Computed values

When MgCu4P2 (P4_2/mnm, No. 136) is calculated with r2SCAN, the formation energy from the elements is -0.26 eV per atom. We ran rev-vdW-DF2 on SiPSe (C2, No. 5) and found that its formation energy from the elements is -0.25 eV per atom. When Y2NH3 (Pn-3m) is calculated with HSE06, the calculated smallest direct band-gap energy E_g,dir is 1.59 eV and the calculated band gap including spin-orbit coupling is 0.88 eV. We ran r2SCAN on the (10-11) surface plane of Ni9Ir2Zn (P-3m1, No. 164) and found that its surface energy γ is 2.22 J/m^2. When the (001) surface of HfCd (P4/nmm) (slab: large) is calculated with r2SCAN, the oxygen adsorption energy calculated with the r²SCAN functional is -0.01 eV. When the (110) surface of Al2SbP (I-42d) is calculated with r2SCAN, the surface energy γ is 0.79 J/m^2. We ran r2SCAN+rVV10 on Na2S·5H2O (Cmcm, No. 63) and found that its rigidity modulus is 12 GPa and its E is 33 GPa. When Zr2W3Si (P6_3/mmc, No. 194) is calculated with r2SCAN, the rigidity modulus is 84 GPa and the E is 221 GPa. We ran r2SCAN+rVV10 on berlinite (AlPO4) and found that its mass density is 2.70 g cm⁻³, its formation energy with respect to competing phases is -67 meV per atom and its cohesion energy is 5.99 eV per atom. In the lab, AlPO4 (P3121) shows a density of 2.56 g/cm³ (berlinite). When the (01-13) surface of NaYZn2S4 (P-3m1) is calculated with r2SCAN+rVV10, the surface energy γ is 0.67 J/m^2. When Rb8Al8O15(O2) (P1, No. 1) is calculated with r2SCAN, the formation energy from the elements is -2.67 eV per atom. We ran r2SCAN on ZnTi28N35 (I4/m, No. 87) and found that its net spin moment is 0.00 μ_B/atom. When MgPd5Ag2 (P2/m, No. 10) is calculated with r2SCAN, the formation energy from the elements is -0.26 eV per atom. We ran r2SCAN on Al3TiMo6N12 (P312, No. 149) and found that its cell volume per atom is 9.8 Å3/atom. When CaMgSeS (R3m) is calculated with HSE06, the calculated bandgap energy is 3.47 eV. When SnO (P4/ncc, No. 130) is calculated with r2SCAN+rVV10, the rigidity modulus is 14 GPa and the E is 35 GPa. We ran r2SCAN on NaCu5S3 (C2/c, No. 15) and found that its net spin moment is 0.00 μ_B/atom. When Mg16Ge16Sb31N (P2, No. 3) is calculated with HSEsol, the formation energy from the elements is -0.10 eV per atom. When alpha-eucryptite (LiAlSiO4) (R3) is calculated with r2SCAN, the net spin moment is 0.00 μ_B/atom. We ran r2SCAN on Y2CoOs3Si4 (P-4m2, No. 115) and found that its cell volume per atom is 16.2 Å3/atom. We ran r2SCAN on the (011) surface plane of SrCu2Si (Pmmn, No. 59) and found that its WF is 2.65 eV. We ran r2SCAN on Fe4CoAs3Se (Cm, No. 8) and found that its bulk modulus B_0 is 77 GPa. When Mo3IrZn (Cmmm, No. 65) is calculated with r2SCAN, the bulk modulus B_0 is 240 GPa. When ZnI2 (I4_1/acd, No. 142) is calculated with HSE06, the calculated bandgap energy is 3.87 eV. When it is measured, the band gap is 4.75 eV.